{"compound": "trisilver tetroxide (Ag3O4)", "system": "(010) thin film, about 9 Å thick", "method": "DFT (PBEsol)", "lattice parameter a [Å]": 3.614, "b [Å]": 5.634, "average distance from each atom to its closest neighbor [Å]": 2.001, "geometric thickness (center to center of the outermost atoms) [Å]": 7.815}
{"compound": "La9Al3O2 (lanthanum aluminum oxide)", "space_group": "No. 164", "system": "carbon atom occupying an oxygen lattice site, 1 in 4", "method": "DFT (r2SCAN)", "lattice parameter a [Å]": 7.161, "c lattice constant [Å]": 8.812, "average of the 6 shortest interatomic distances from the doping site [Å]": 2.537, "change in average atomic volume [%]": 1.171}